| formula | system | functional | remark | length of the shortest oxygen–aluminum bond [Å] | longest O–Al bond length [Å] |
|---|---|---|---|---|---|
| amorphous Al2O3 with 7.2 F atoms/nm² | surface O atom (bonded to 3 Al; 3.7 Å below the adsorbate-free surface's top heavy atom) beside intact adsorbed GaEt3, at a coverage of 0.90/nm² | r2SCAN+rVV10 | one small patch, and a learned potential made the glass; the surface is metastable, as it has a lower form; a bond of the surface opens | 1.79 | 1.85 |